Q: What does r2SCAN+rVV10 give for the band of the Si-O stretch of OH bonded to Si (mixed with the bend of OH bonded to Si; motion of the slab's own bonds; the 3rd highest in wavenumber of 3 such; one mode per cell) at the reacting site after the step O-H* + SiPh(OMe)3 → O-SiPh(OMe)2* + MeOH on OH-terminated α-cristobalite SiO2(101) with 4.9 single Si-OH groups per nm² (cell area 1.6 nm²) (remark: not checked against measurements; the product may have lower forms)?
A: The IR intensity per cell from the dynamic dipole normal to the surface is 34 km/mol.